First-principles data

Na6OS2 (R-3, No. 148) by r2SCAN => formation energy from the elements -1.1 eV atom⁻¹
Mo2P3 (Cmc21, No. 36) by r2SCAN => formation energy from the elements -0.5 eV atom⁻¹
K2NbOBr5 (Imm2) by optB86b-vdW => formation energy from the elements -1.6 eV atom⁻¹
NaTl2Sn (I4/mmm, No. 139) by r2SCAN => formation energy from the elements -0.1 eV atom⁻¹
Zn2BeI6 (C222, No. 21) by r²SCAN+rVV10 => formation energy from the elements -0.7 eV atom⁻¹
Rb2Pb2O3 (I213, No. 199) by r²SCAN+rVV10 => formation energy from the elements -1.4 eV atom⁻¹
KBi2ScO6 (R3) by r2SCAN => formation energy from the elements -1.9 eV atom⁻¹
Li3PCl6 (R3, No. 146) by r²SCAN+rVV10 => formation energy from the elements -1.5 eV atom⁻¹